According to optB88-vdW//rev-vdW-DF2, the reaction CNH2* → CNH* + H* on Si/Ti-terminated Ti5Si3(0001) (remark: not checked against measurements; the program warned about an electronic state; an adsorbed atom has sunk below the surface) has a ΔE_rxn (species adsorbed separately) of -1.63 eV.
At the PBEsol on HSE06 geometries level, an Al-on-Zr substitution next to an Al-on-Zr substitution (Al_Zr–Al_Zr) in baddeleyite (zirconia) (charge -1, spin 1/2, about C1 symmetry, nucleus: Zr with 7 O at 2.09 to 2.25 Å, 3.42 Å from the atom with the most spin) (remark: this charge is never the stable one; the isotropic part lacks core polarization) shows a ⁹¹Zr anisotropic hyperfine coupling constant b (A∥ = a + 2b) of -0.21 MHz.
At the RPBE level, Ni migration by the vacancy mechanism in theta-TaN (P-6m2) (path: the lowest for long-range travel within one plane, on Ta's site, paired with a vacancy of Ta) (remark: a rival form or path lies close; not checked against measurements) shows a ΔVm (> 0 if the migration barrier rises under compression) of 1.7 Å³, a biaxial strain sensitivity of the activation energy for migration, (001) plane, tension positive of -182 meV/%, a lowest (signed) strain coefficient of the migration energy among orientations, under uniaxial tension along [100] of -103 meV/% and a (∂Em/∂ε)_max over orientations, uniaxial stress along [100], tension positive of 13 meV/%.
At the LAK on r2SCAN geometries level, an O atom (bonded to 1 Ga and 3 Zn; 3.20 Å from the defect) at interstitial H (charge +1; as a hydroxyl; nearest metals Ga at 2.5 Å, Zn at 2.6 Å, Zn at 2.7 Å, Ga at 2.8 Å and Zn at 3.0 Å) in amorphous Ga-Zn oxide (Ga:Zn = 1:2) (remark: such values missed their lab check; a learned potential made the glass; includes a lasting rearrangement of the glass) shows a ¹⁷O NMR quadrupolar coupling parameter C_Q of -2.46 MHz.
According to PBE0-D3(BJ) on a saddle from the learned potential OrbMol-v2, the gas-phase ligand exchange RuH2Cl2 + SiH4 → RuH3Cl + SiH3Cl (remark: not checked against measurements; DFT didn't confirm this saddle) has a transition-state energy without ZPE or thermal corrections vs. the free reactants (singlet route, step 1 of 2) of 32.6 kJ mol⁻¹ and a triplet-path TS energy relative to the isolated reactants (electronic, no ZPE) of 92.1 kJ mol⁻¹.
According to transition-state theory with Eckart tunneling on ωB97M-V//ωB97X-D3(BJ), Ir(CH₂CHCH₂)(CO)₂ + N₂O → IrO(CH₂CHCH₂)(CO)₂ + N₂ (O transfer, gas phase) (remark: this method missed its lab check on rates; a far lower saddle may exist) has a log10 of the fraction of collisions leading to reaction at 100 °C (high-pressure limit) of -28.8, a log10 of the fraction of collisions leading to reaction at 200 °C (high-pressure limit) of -23.5, a log10 of the fraction of collisions leading to reaction at 300 °C (high-pressure limit) of -20.0 and a log10 of the fraction of collisions leading to reaction at 400 °C (high-pressure limit) of -17.5.
At the binary-encounter-Bethe (BEB) theory on Hartree-Fock orbitals with an ωB97M-V threshold level, gaseous FeCpEt(CO) (name: carbonyl(cyclopentadienyl)(ethyl)iron) (remark: not checked against measurements; a ground state's spin is unsure) shows a k_ion (Maxwellian electrons, kBT = 2 eV) of 8.8e-16 m³/s and a k_ion (Maxwellian electrons, kBT = 3 eV) of 5.3e-15 m³/s.
At the HISS level, S on O's site next to a vacancy of O in wurtzite ZnO (P63mc) (net spin 0 μB at charge +2 and 1 μB at charge +1, in a metastable form at charge +1) (remark: one charge is never the lowest (negative U); such barriers missed their lab check, and real ones can be far lower) shows a classical hole trapping barrier from configuration-coordinate potential energy curves, defect charge +1 before capture of 0.32 eV.